[r²SCAN] PtNiZn2, (110) film, about 9 Å thick ({101} on the underlying tetragonal axes), with Cu for the outermost Ni: electron work function = 4.86 eV
[SevenNet-0 (machine-learned potential)] LiZnSb (Pmmn), Cd incorporated on the Li sublattice, +0.5% biaxial strain in the (100) plane, 1/8 doping: substitution energy = 1.34 eV
[LDA] rock-salt TiN (remark: doubtful: it includes the strain energy of another functional's geometry): formation energy per atom = -2.19 eV per atom [observed: formation enthalpy -334 kJ/mol]
[PBEsol] Ti3AlN4(11-20) slab (P3m1), 8.0 Å thin film: surface energy per unit area = 1.74 J/m^2
[PBEsol] In5P3Sb2(11-20) slab (R3m), 6.5 Å thin film: calculated band gap = 0.40 eV
[r²SCAN] epsilon-Fe2N-type W2C, neutral vacancy on the C sublattice (site 1 of 2), 27-atom supercell: avg. 1NN radial relaxation around the defect (+ outward, − inward) = -0.046 Å, largest displacement of a host atom = 0.052 Å
[LDA] CrAu4(110) slab (I4/m), 13.9 Å thin film: total magnetic moment per atom = 0.77 Bohr magnetons per atom
[PBEsol] ZrTiSn2 (Pmn21): length of lattice vector a = 4.229 Å, b = 7.152 Å, c lattice constant = 5.564 Å, theoretical density = 7.432 g/cm^3, mean nearest-neighbour distance = 2.797 Å, smallest interatomic separation = 2.764 Å
[r²SCAN] Sc3AlGaN5 (Cmcm): avg. distance from Al to its 6 NNs = 2.151 Å
[GLLB-SC] CdZnS2(11-20) slab (P3m1), 6.0 Å thin film: calculated minimum direct energy gap = 4.011 eV
[PBEsol] rock-salt SnSe(110) slab, 10.6 Å thin film: surface energy per unit area = 0.47 J/m^2
[PBEsol] Li2CuO2(010) slab (Immm), 3.7 Å thin film: mean nearest-neighbour distance = 1.883 Å, film thickness (nucleus to nucleus) = 1.847 Å, smallest interatomic separation = 1.868 Å
[PBE] ScAlN2 (R-3m), neutral N self-interstitial, 32-atom cell, chemical potentials of the pure elements (remark: doubtful): defect formation energy = 3.48 eV
[PBEsol] W2CO (P3m1), (11-20) surface, 5.9 Å film: electron work function = 4.31 eV
[PBEsol+D3(BJ)] hexagonal CdTe(10-10) slab, 4.0 Å thin film: ionization energy = 5.44 eV [observed: CdTe (F-43m): ionisation energy 5.8 eV]
[PBEsol] InBi (P4/nmm), (100) surface, 9.9 Å film (remark: doubtful): electronic DOS in a window of about ±0.2 eV centered on the Fermi energy = 0.402 states/eV per atom
[PBE+D3(BJ)] ZrTiSe4 (P2/m), 2D form, 2 layers thick: DOS(EF) = 0.154 states/eV per atom
[PBEsol] zincospiroffite (Zn2Te3O8), (001) slab, 17.3 Å thin film: ionization energy = 5.86 eV
[PBEsol] monoclinic AlGaO3: cell volume per atom = 10.1 A^3/atom
[PBEsol+D3] In3GaSe4, Sn incorporated on the In sublattice (site 3 of 3) in a sheet, doped with 16.7% tin: electron work function = 4.25 eV
[PBE] D019 Mg3Cd(0001) slab, 7.7 Å thin film: electron work function = 3.85 eV
[LDA] PdHg, thin (110)-oriented layer, roughly 11 Å in thickness, outermost Hg sites occupied by Fe: electron work function = 4.88 eV
[PBEsol] diamond-cubic Ge (Fd-3m), (111) surface, 6.7 Å film, hydrogen-capped: ionization energy = 4.65 eV
[HSE06] HfTiO4 (P21212), neutral antisite Hf on the Ti sublattice, 24-atom supercell: calculated largest energy gap near the Fermi level = 4.537 eV, calculated energy gap between occupied and unoccupied states = 4.537 eV [observed: HfTiO4 (orthorhombic, Pbcn): optical gap 3.42 eV (nanostructure, nanocrystalline sputtered film, allowed indirect transition, optical transmission)]